Calculated properties

Ti3PN (Cmcm), (110) surface, 6.0 Å film / HSE / theoretical band gap 0.00 eV
HfSn3S4Se4 (Cm), sheet, 1 layer / r²SCAN+rVV10+SOC / theoretical band gap 0.67 eV
Hf2Sn (I4/mcm), (101) surface, 12.9 Å film / GGA-PBEsol / theoretical band gap 0.00 eV
PdPtZn$_4$, (100) film, about 8 Å thick (on the ordered crystal's own axes), with Ag for the outermost Zn / HSE / theoretical band gap 0.00 eV
tetragonal CuNiRhTa(100) surface (#119), 3.8 Å film / HSE12s / theoretical band gap 0.00 eV
orthorhombic Ba$_2$Bi$_2$Cd(100) surface (#36), 7.5 Å film / HSE / theoretical band gap 0.64 eV
Ti3Zn2O (P4132), (001) surface, 5.1 Å film / HSE / theoretical band gap 0.00 eV
monoclinic BiOsSe(010) surface (#14), 9.6 Å film / HISS / theoretical band gap 0.00 eV
trigonal CoFe$_2$Ni$_3$(10$\bar{1}$0) surface (#164), 8.5 Å film / r²SCAN-L / theoretical band gap 0.00 eV
SrS3 (Aea2), (010) surface, 4.0 Å film / HSE / theoretical band gap 2.58 eV
GeLaMg$_2$Sn, (100) film, about 9 Å thick, with In for the outermost Mg / HISS / theoretical band gap 0.00 eV
TiCo2Se3 (P21/m), sheet, 2 layers / HSE (remark: doubtful) / theoretical band gap 0.43 eV
hexagonal Al$_3$RhSc$_3$Si$_2$(10$\bar{1}$0) surface (#189), 11.4 Å film / HSE / theoretical band gap 0.00 eV
orthorhombic Li$_2$Se$_2$SiTe (#36) / HSE / theoretical band gap 2.88 eV
monoclinic In$_4$S$_2$Se$_3$Te (#6) / r²SCAN+D4 / theoretical band gap 0.29 eV
Sc2SbTe (R-3m), (11-20) surface, 8.2 Å film / HSE / theoretical band gap 0.00 eV
trigonal AgCo$_3$Cu$_2$(11$\bar{2}$0) surface (#156), 5.1 Å film / HSE / theoretical band gap 0.00 eV
monoclinic Al$_2$AsP (#11) / HSEsol / theoretical band gap 0.97 eV
rhombohedral BaRh$_2$Sb (#166) / HSE / theoretical band gap 0.00 eV
rhombohedral Al$_2$Fe$_5$(10$\bar{1}$1) surface (#166), 10.2 Å film / HSE / theoretical band gap 0.00 eV
orthorhombic La$_2$PdRh$_2$(100) surface (#71), 9.1 Å film / HSE / theoretical band gap 0.00 eV
tetragonal Ni$_2$PtRu(110) surface (#123), 11.2 Å film / GGA-PBEsol / theoretical band gap 0.00 eV
tetragonal Au$_5$CuSn$_4$(110) surface (#79), 11.8 Å film / r²SCAN / theoretical band gap 0.00 eV
hexagonal Al$_3$IrRu$_2$Sc$_3$ (#189) / rev-vdW-DF2 / theoretical band gap 0.00 eV